Task: estimate the DFT-PBEsol result for CaCu2Sn in R-3m (remark: doubtful).
Answer: avg. Fermi velocity vF 8.058 10⁵ m/s